Computed values

Q: What does r2SCAN+rVV10 give for polar orthorhombic HfO₂ with both Sn substitution (6.25% of cation sites) and uncompensated O-site vacancies (3.12% of O sites) (stress-free, one quasi-random Hf30Sn2O62 cell, uniform polarization reversal with oxygen crossing the cation planes, through Pbcm) (remark: not checked against measurements)?
A: The polarization reversal barrier is 143.8 meV per formula unit, the ΔE between final and initial polarization states, E_final − E_initial, with dopants kept on their original sites is -0.1 meV per formula unit and the switched charge density along c divided by two (P_s) is 66.8 μC cm⁻².

Task: estimate the r2SCAN+rVV10 result for polar Pca2₁ Hf₀.₅Zr₀.₅O₂ with cation-site fractions of 6.25% In and 6.25% Ta (stress-free, one quasi-random Hf14Zr14In2Ta2O64 cell, uniform polarization reversal with oxygen crossing the cation planes, through Pbcm) (remark: not checked against measurements).
Answer: polarization reversal barrier 144.2 meV per formula unit, ΔE between final and initial polarization states, E_final − E_initial, with dopants kept on their original sites 0.7 meV per formula unit and switched charge density along c divided by two (P_s) 67.7 μC cm⁻²

Q: What does r2SCAN+rVV10 give for wurtzite Al0.67Sc0.33N with Lu on 12.5% of the cation sites (stress-free, one quasi-random Al26Sc16Lu6N48 cell, lowest unconstrained path found for polarization reversal in 48 formula units) (remark: not checked against measurements)?
A: The polarization reversal barrier is 51.5 meV per formula unit.

Q: What does DFT (LDA) give for wurtzite Ga₀.₇₅Sc₀.₂₅N with 2.08% In on the cation sublattice (stress-free, one quasi-random Ga35Sc12InN48 cell, uniform polarization reversal through the layered hexagonal structure) (remark: not checked against measurements)?
A: The polarization reversal barrier is 252.2 meV per formula unit, the ΔE between final and initial polarization states, E_final − E_initial, with dopants kept on their original sites is 3.5 meV per formula unit and the switched charge density along c divided by two (P_s) is 123.5 μC cm⁻².

Task: estimate the DFT-PBEsol result for polar orthorhombic (space group No. 29) Hf₀.₅Zr₀.₅O₂ with Al on 6.25% of cation sites, compensating V_O on 1.56% and uncompensated V_O on 1.56% of O sites (stress-free, one quasi-random Hf15Zr15Al2O62 cell, lowest unconstrained path found for polarization reversal in 32 formula units) (remark: not checked against measurements; the saddle is unconfirmed; a path that begins at a vacancy wasn't tried).
Answer: polarization reversal barrier 58.9 meV per formula unit

Q: What does DFT (LDA) give for lanthanum-doped Hf₀.₅Zr₀.₅O₂ in the polar Pca2_1 phase, La on 6.25% of cation sites with compensating V_O on 1.56% of O sites ((111) film at 0% biaxial strain, one quasi-random Hf15Zr15La2O63 cell, uniform polarization reversal through the tetragonal structure) (remark: not checked against measurements; the tetragonal structure is distorted)?
A: The polarization reversal barrier is 53.3 meV per formula unit, the ΔE between final and initial polarization states, E_final − E_initial, with dopants kept on their original sites is 40.4 meV per formula unit and the switched charge density along c divided by two (P_s) is 49.5 μC cm⁻².

Task: estimate the DFT-PBEsol result for Pca21-phase HfO₂ in which Zr fills adjacent cation planes normal to a in turn, on 25% of the cation sites (stress-free, Hf24Zr8O64 cell, lowest unconstrained path found for polarization reversal in 32 formula units) (remark: not checked against measurements).
Answer: polarization reversal barrier 56.8 meV per formula unit

Task: estimate the r2SCAN+rVV10 result for HfO₂ (polar orthorhombic, Pca2_1) co-doped with La on 6.25% and Sc on 6.25% of cation sites, with charge-compensating vacancies on 3.12% of the O sublattice (stress-free, one quasi-random Hf28La2Sc2O62 cell, lowest unconstrained path found for polarization reversal in 32 formula units) (remark: not checked against measurements).
Answer: polarization reversal barrier 39.5 meV per formula unit

Q: What does HSE06 on r2SCAN+rVV10 geometries give for wurtzite AlN with 4.17% Cr on the cation sublattice (stress-free, one quasi-random Al46Cr2N48 cell, lowest unconstrained path found for polarization reversal in 48 formula units) (remark: not checked against measurements)?
A: The polarization reversal barrier is 92.0 meV per formula unit.

Q: What does DFT-PBEsol give for wurtzite GaN with 8.33% Gd on the cation sublattice (stress-free, one quasi-random Ga44Gd4N48 cell, lowest unconstrained path found for polarization reversal in 48 formula units) (remark: not checked against measurements)?
A: The polarization reversal barrier is 93.9 meV per formula unit.

Task: estimate the r2SCAN+rVV10 result for Hf₀.₅Zr₀.₅O₂ (polar orthorhombic, Pca2_1) co-doped with Gd on 12.5% and Ce on 6.25% of cation sites, with charge-compensating vacancies on 3.12% of the O sublattice (stress-free, one quasi-random Hf13Zr13Gd4Ce2O62 cell, lowest unconstrained path found for polarization reversal in 32 formula units) (remark: not checked against measurements; the polar phase is strongly distorted; a more distorted form of the stress-free polar phase is lower).
Answer: polarization reversal barrier 76.1 meV per formula unit

Q: What does r2SCAN+rVV10 give for polar orthorhombic (Pca21) ZrO2 with Si on 6.25% of the cation sites ((001) film at -2% biaxial strain, one quasi-random Zr30Si2O64 cell, lowest unconstrained path found for polarization reversal in 32 formula units) (remark: not checked against measurements; the path passes a structure below both polar states)?
A: The polarization reversal barrier is 1.5 meV per formula unit.